DFT results

We ran DD-RSH-CAM on the point defect Hf_Ga in zinc blende GaSb (remark: an unsure finite-size correction; a charge may not be stable; unreliable, as a larger cell changes the relaxation energy greatly; this method missed its lab check on levels) and found that its reorganization energy for hole capture by the q = 0 defect is 0.03 eV.
We ran HSE06 on the (Ag_Si–H_i) defect complex in diamond cubic Si (Fd-3m) (spin magnetic moments of 2 and 1 μB in charge states 0 and -1, respectively) (remark: the spin is unsure; such values missed their lab check) and found that its Franck–Condon shift d_FC in charge state 0, from the geometry of charge state -1 is 0.16 eV, its S_HR in charge state 0, from the geometry of charge state -1 is 12, its ħΩ (charge 0, 0/-1 configuration coordinate) is 13 meV, its Franck–Condon shift d_FC in charge state -1, from the geometry of charge state 0 is 0.13 eV, its S_HR in charge state -1, from the geometry of charge state 0 is 12 and its ħΩ (charge -1, 0/-1 configuration coordinate) is 11 meV.
We ran DD-r²SCAN on Cu on Si's site in 4H-SiC (P63mc) (on the hexagonal site of Si, net spin 2 μB at charge -1 and 1 μB at charge -2) (remark: such values missed their lab check) and found that its Franck–Condon shift d_FC in charge state -1, from the geometry of charge state -2 is 0.28 eV, its S_HR in charge state -1, from the geometry of charge state -2 is 4.3, its ħΩ (charge -1, -1/-2 configuration coordinate) is 53 meV, its Franck–Condon shift d_FC in charge state -2, from the geometry of charge state -1 is 0.28 eV, its S_HR in charge state -2, from the geometry of charge state -1 is 4.3 and its ħΩ (charge -2, -1/-2 configuration coordinate) is 54 meV.
When the point defect P_O in c-In2O3 (spin magnetic moments of 1 and 0 μB in charge states +2 and +1, respectively) is calculated with r2SCAN (remark: it has rearranged away from the named sites; one charge is never the lowest (negative U); such values missed their lab check), the Franck–Condon shift d_FC in charge state +2, from the geometry of charge state +1 is 0.69 eV, the S_HR in charge state +2, from the geometry of charge state +1 is 21, the ħΩ (charge +2, +2/+1 configuration coordinate) is 26 meV, the Franck–Condon shift d_FC in charge state +1, from the geometry of charge state +2 is 0.75 eV, the S_HR in charge state +1, from the geometry of charge state +2 is 22 and the ħΩ (charge +1, +2/+1 configuration coordinate) is 28 meV.